First-principles data

formula  symmetry  case  theory  result
Be3HgCdSe5  Imm2, no. 44  uniaxial strain ∥ [100]: +2.4%  DFT (PBE)  hole mass (harmonic mean over directions) 0.288 m_e; energy relative to the unstrained cell 2.985 meV/atom; uniaxial stress, positive in tension 1.802 GPa
InRbH4  I-4m2, no. 119  -  PET-OMAD-S (machine-learned potential)  energy of formation -0.03 eV/atom
Ga2GeSiO7  Cm  -  DFT-LDA  calculated band gap 3.29 eV
HfWO4  I-4m2, no. 119  P = 5 GPa  DFT (PBEsol)  density of states within about 0.2 eV of the Fermi level 0.362 states/eV per atom